DFT results

formula & symmetry & case & theory & remark & result \\
\hline
SiC & P63mc & P on Si's site at the double Shockley stacking fault (6,2) on (0001), 4H polytype, Zhdanov numbers counted towards the Si face, charge +1, relative to its cubic site in the bulk on the polar fault's lower-energy side & r2SCAN (VASP) & not checked against measurements; uncertain by about 0.01 eV from the potential step across the fault & relative defect energy ΔE at a cubic (k) site 0.9 Å from the fault mid-plane towards the anion-polar face 0.100 eV; segregation energy in a cubic-stacked layer 1.6 Å from the fault centre towards the cation face 0.165 eV; relative defect energy ΔE at a cubic (k) site 3.5 Å from the fault mid-plane towards the anion-polar face 0.037 eV; segregation energy in a cubic-stacked layer 4.1 Å from the fault centre towards the cation face 0.231 eV; E_site (hexagonal stacking, 13.5 Å from the fault midplane toward the anion face) 0.047 eV \\
Ge & Fd-3m, no. 227 & interstitial Ag at the intrinsic stacking fault on (111), charge +1, relative to its lowest site in the bulk & HSE06 on r2SCAN geometries (VASP) & not checked against measurements & relative energy of the site adjacent to 6 germanium atoms at a distance of 1.6 Å from the middle of the fault -0.249 eV \\
GaP & F-43m, no. 216 & Ca on Ga's site at the coherent twin boundary on (111), a rotation twin, charge -1, relative to its site in the bulk on the polar fault's lower-energy side & HSE06 on r2SCAN geometries (VASP) & not checked against measurements; uncertain by about 0.005 eV from the potential step across the fault & E_site (hexagonal stacking, 1.2 Å from the fault midplane toward the anion face) -0.055 eV; segregation energy in a cubic-stacked layer 2.0 Å from the fault centre towards the cation face -0.113 eV \\
GaAs & F-43m, no. 216 & interstitial H at the antiphase boundary on (110), after sliding sideways from the ideal structure, charge +1, relative to its lowest site in the bulk & r2SCAN (VASP) & not checked against measurements & relative energy of the site adjacent to 2 gallium atoms at a distance of 0.0 Å from the middle of the fault -0.781 eV; relative energy of the site adjacent to 1 arsenic atoms at a distance of 1.0 Å from the middle of the fault -0.039 eV; relative energy of the site adjacent to 1 arsenic atoms at a distance of 1.8 Å from the middle of the fault -0.044 eV; relative energy of the site adjacent to 1 arsenic atoms at a distance of 2.3 Å from the middle of the fault -0.007 eV; relative energy of the site adjacent to 1 arsenic atoms at a distance of 3.1 Å from the middle of the fault 0.021 eV; relative energy of the site adjacent to 1 arsenic atoms at a distance of 4.0 Å from the middle of the fault 0.008 eV \\
Si & Fd-3m, no. 227 & As on Si's site at the intrinsic stacking fault on (111), charge 0, with its carrier, as in a heavily doped crystal, relative to its site in the bulk & HSE06 on r2SCAN geometries (VASP) & not checked against measurements; the cell has little or no gap; may be wrong, to judge by measurements & E_seg (hexagonal stacking, 0.4 Å from the fault midplane) -0.044 eV; E_seg (hexagonal stacking, 2.8 Å from the fault midplane) 0.006 eV \\
Ru & Fm-3m, no. 225 & Zr on Ru's site at the intrinsic stacking fault on (111), relative to its site in the bulk & r2SCAN (VASP) & not checked against measurements & E_seg (hexagonal stacking, 1.1 Å from the fault midplane) 0.487 eV; site energy at 3.2 Å from the fault center (cubic stacking) 0.099 eV; site energy at 5.4 Å from the fault center (cubic stacking) -0.086 eV; site energy at 9.8 Å from the fault center (cubic stacking) -0.010 eV \\
AlN & F-43m, no. 216 & Tl on Al's site at the intrinsic stacking fault on (111), charge 0, relative to its site in the bulk & PBEsol on rescaled r2SCAN geometries (VASP) & not checked against measurements & segregation energy in a hexagonally stacked layer 0.3 Å from the fault centre towards the cation face 0.256 eV; E_site (hexagonal stacking, 2.2 Å from the fault midplane toward the anion face) 0.091 eV; relative defect energy ΔE at a cubic (k) site 4.7 Å from the fault mid-plane towards the anion-polar face -0.003 eV \\
Al & Fm-3m, no. 225 & As on Al's site at the coherent twin boundary on (111), relative to its site in the bulk & RPBE on rescaled r2SCAN geometries (VASP) & not checked against measurements & E_seg (hexagonal stacking, 0.0 Å from the fault midplane) -0.065 eV; site energy at 2.3 Å from the fault center (cubic stacking) -0.039 eV \\
GaSb & F-43m & Zr on Ga's site at the antiphase boundary on (110), charge +1, relative to its site in the bulk & r2SCAN (VASP) & not checked against measurements & E_site at d = 1.0 Å from the fault center (neighbors: 1 Ga, 3 Sb) 0.469 eV; relative energy of the site adjacent to 4 antimony atoms at a distance of 3.3 Å from the middle of the fault -0.025 eV; relative energy of the site adjacent to 4 antimony atoms at a distance of 5.4 Å from the middle of the fault -0.020 eV \\
InSb & F-43m, no. 216 & Be on In's site at the intrinsic stacking fault on (111), charge -1, relative to its site in the bulk on the polar fault's lower-energy side & r2SCAN (VASP) & not checked against measurements; uncertain by about 0.005 eV from the potential step across the fault & segregation energy in a hexagonally stacked layer 0.5 Å from the fault centre towards the cation face 0.058 eV; E_site (hexagonal stacking, 3.3 Å from the fault midplane toward the anion face) 0.045 eV; segregation energy in a cubic-stacked layer 4.3 Å from the fault centre towards the cation face 0.020 eV; relative defect energy ΔE at a cubic (k) site 7.1 Å from the fault mid-plane towards the anion-polar face 0.010 eV \\
InP & F-43m, no. 216 & C on P's site at the intrinsic stacking fault on (111), charge -1, relative to its site in the bulk on the polar fault's lower-energy side & HSE06 on r2SCAN geometries (VASP) & not checked against measurements; uncertain by about 0.005 eV from the potential step across the fault & E_site (hexagonal stacking, 0.4 Å from the fault midplane toward the anion face) 0.029 eV; segregation energy in a hexagonally stacked layer 3.0 Å from the fault centre towards the cation face 0.037 eV; relative defect energy ΔE at a cubic (k) site 3.9 Å from the fault mid-plane towards the anion-polar face 0.006 eV \\
AlP & F-43m, no. 216 & Se on P's site at the intrinsic stacking fault on (111), charge +1, relative to its site in the bulk on the polar fault's lower-energy side & HSE06 on r2SCAN geometries (VASP) & not checked against measurements; uncertain by about 0.005 eV from the potential step across the fault & E_site (hexagonal stacking, 0.4 Å from the fault midplane toward the anion face) 0.044 eV; segregation energy in a hexagonally stacked layer 2.8 Å from the fault centre towards the cation face 0.005 eV; segregation energy in a cubic-stacked layer 5.9 Å from the fault centre towards the cation face -0.005 eV \\